Calculated properties

* gaseous LaFCl2, name: dichlorofluorolanthanum: ωB97X-D3(BJ) ω<sub>harm</sub> (mode 1 of 6, numbered by increasing wavenumber) 32 cm^-1, ω<sub>harm</sub> (mode 2 of 6, numbered by increasing wavenumber) 74 cm^-1, ω<sub>harm</sub> (mode 3 of 6, numbered by increasing wavenumber) 109 cm^-1, ω<sub>harm</sub> (mode 4 of 6, numbered by increasing wavenumber) 326 cm^-1, ω<sub>harm</sub> (mode 5 of 6, numbered by increasing wavenumber) 343 cm^-1, ω<sub>harm</sub> (mode 6 of 6, numbered by increasing wavenumber) 535 cm^-1
* clean Si(001)-2×1, band of the Ge-Si stretch of SiH3 bonded to Ge (mixed with the motion of the slab's own bonds; one mode per cell) at the reacting site after the step SiH4(g) → SiH3* + H* (at neighbouring atoms of two dimers in one row (bare Ge and bare Ge)), 2.4 nm² cell: DFT (PBEsol) (remark: the product may have lower forms) ω<sub>harm</sub> 343 cm^-1
* monoclinic HfO2 (P21/c), interstitial N next to interstitial N, charge +4, Ci symmetry, local vibrational mode: the 4th highest of 5, shared by the defect's N and N: r2SCAN meta-GGA (remark: its lab check passed, but had no case like this) harmonic vibrational wavenumber 876 cm^-1, harmonic frequency with ¹⁵N substituted for ¹⁴N at both N atoms of the defect 860 cm^-1
* 2×1-reconstructed (100) face of germanium with one hydrogen atom chemisorbed on every dimer atom, band of the twist of CH2 bonded to C and N (3 modes per cell) at the reacting site after the step Ge-H* + Hf(NEtMe)4 → Ge-Hf(NEtMe)3* + HNEtMe, simulation cell of 1.3 nm²: DFT (PBEsol) (remark: the product may have lower forms) ω<sub>harm</sub> (intensity-weighted mean) 1257 cm^-1
* NH<sub>2</sub>/NH-terminated β-Si<sub>3</sub>N<sub>4</sub>(0001) (6.0 NH<sub>2</sub> nm⁻², 6.0 NH nm⁻²), gain peak (mostly the N-H stretch of hydrogen-bonded NH2 bonded to Si) in the infrared difference spectrum (after less before, reacting groups only, field normal to the surface, 20 cm-1 line width) of the step N-H* + Hf(NMe2)4 → N-Hf(NMe2)3* + HNMe2, simulation cell of 1.5 nm²: r2SCAN+rVV10 (remark: such values missed their lab check in r2SCAN+rVV10; the product may have lower forms) ω<sub>harm</sub> 3385 cm^-1
* corundum (Al<sub>2</sub>O<sub>3</sub>), O<sub>i</sub>–Hf<sub>Al</sub> pair, charge +1, C1 symmetry, local vibrational mode: the highest of 2, mainly a stretch of O-O: r2SCAN meta-GGA (remark: its lab check passed, but had no case like this) harmonic vibrational wavenumber 1089 cm^-1, harmonic wavenumber after ¹⁶O → ¹⁸O isotopic substitution of the defect's oxygen 1056 cm^-1, harmonic wavenumber after ¹⁶O → ¹⁸O isotope substitution at an O site 1.42 Å from the defect O atom 1066 cm^-1
* α-cristobalite SiO<sub>2</sub>(101) with a single-silanol density of 4.9 nm⁻², band of the Si-O stretch of O bonded to Hf and Si (mixed with the antisymmetric Hf-O stretch of O bonded to Hf and Si; the lower in wavenumber of 2 such; one mode per cell) at the reacting site after the step Hf-O-H* + SiCl4 → Hf-O-SiCl3* + HCl (earlier: HfCl4 binds at O-H and loses Cl as HCl, then H2O replaces the grafted group's Cl with OH, releasing HCl (three times)), simulation cell of 1.6 nm²: r2SCAN+rVV10 (remark: such values missed their lab check in r2SCAN+rVV10; the product may have lower forms) ω<sub>harm</sub> 999 cm^-1, harmonic frequency with H replaced by D 999 cm^-1
* bixbyite In2O3 (Ia-3), Ge on In's site next to N on O's site, charge 0, C1 symmetry, local vibrational mode: the only one: r2SCAN meta-GGA (remark: its lab check passed, but had no case like this) harmonic vibrational wavenumber 707 cm^-1, harmonic wavenumber after ¹⁴N → ¹⁵N isotopic substitution at the defect N atom 688 cm^-1
* gaseous MnO2Cl⁺, doublet, cation of: chlorodioxomanganese: ωB97X-D3(BJ) ω<sub>harm</sub> (mode 1 of 6, numbered by increasing wavenumber) 61 cm^-1, ω<sub>harm</sub> (mode 2 of 6, numbered by increasing wavenumber) 193 cm^-1, ω<sub>harm</sub> (mode 3 of 6, numbered by increasing wavenumber) 307 cm^-1, ω<sub>harm</sub> (mode 4 of 6, numbered by increasing wavenumber) 498 cm^-1, ω<sub>harm</sub> (mode 5 of 6, numbered by increasing wavenumber) 630 cm^-1, ω<sub>harm</sub> (mode 6 of 6, numbered by increasing wavenumber) 678 cm^-1
* 2H-MoS2 (P63/mmc), N on S's site next to interstitial H, 2H polytype, at the measured lattice, charge 0, C3v symmetry, local vibrational mode: the 3rd highest of 5: HSE06 hybrid DFT harmonic vibrational wavenumber 623 cm^-1
* gaseous ClO2F⁻, doublet, much stretched, anion of: fluorodioxochlorine: ωB97X-D3(BJ) ω<sub>harm</sub> (mode 1 of 6, numbered by increasing wavenumber) 16 cm^-1, ω<sub>harm</sub> (mode 2 of 6, numbered by increasing wavenumber) 107 cm^-1, ω<sub>harm</sub> (mode 3 of 6, numbered by increasing wavenumber) 265 cm^-1, ω<sub>harm</sub> (mode 4 of 6, numbered by increasing wavenumber) 486 cm^-1, ω<sub>harm</sub> (mode 5 of 6, numbered by increasing wavenumber) 1004 cm^-1, ω<sub>harm</sub> (mode 6 of 6, numbered by increasing wavenumber) 1124 cm^-1
* hydroxylated monoclinic ZrO2(-111), with 4.5 bridging OH per nm², band of the skeletal bend at Zr bonded to Cl and six O (mixed with the Hf-O stretch of O bonded to Hf and two Zr; bend of OH bonded to Hf and Zr; one mode per cell) at the reacting site after the step O-H* + HfCl4 → O-HfCl3* + HCl, 1.3 nm² cell: DFT (PBEsol) (remark: such values missed their lab check in r2SCAN+rVV10; the product may have lower forms) ω<sub>harm</sub> 639 cm^-1
* ZnO, point defect C<sub>O</sub>, charge -1, Cs symmetry, local vibrational mode: the 2nd highest of 3, mainly a stretch of Zn-C: r2SCAN meta-GGA (remark: its lab check passed, but had no case like this; may lie within the host's longitudinal optical band) harmonic vibrational wavenumber 610 cm^-1, harmonic LVM frequency (defect carbon as ¹³C instead of ¹²C) 591 cm^-1
* GaN, H<sub>i</sub>–Sc<sub>Ga</sub> pair, charge -1, Cs symmetry, local vibrational mode: the 3rd highest of 4: PBEsol at r2SCAN's lattice harmonic vibrational wavenumber 1148 cm^-1
* InP, Si<sub>In</sub>–P<sub>In</sub> pair, charge +1, Cs symmetry, local vibrational mode: the 3rd highest of 10 found about its light atoms: r2SCAN meta-GGA (remark: the defect has a further local mode, which wasn't calculated; further local modes may be missing) harmonic vibrational wavenumber 394 cm^-1, harmonic mode frequency ω (64-site supercell, Brillouin zone sampled at one point) 396 cm^-1, harmonic wavenumber for ²⁸Si → ³⁰Si isotopic substitution at the Si atom of the defect 386 cm^-1
* clean Si0.25Ge0.75(001)-2×1, gain peak (mostly the Si-H stretch of SiH bonded to two Ge and Si) in the infrared difference spectrum (after less before, reacting groups only, field normal to the surface, 20 cm-1 line width) of the step SiH2Cl2(g) → SiHCl2* + H* (at the two atoms of one dimer (bare Si and bare Si)), simulation cell of 2.5 nm²: r2SCAN+rVV10 (remark: the product may have lower forms) ω<sub>harm</sub> 2158 cm^-1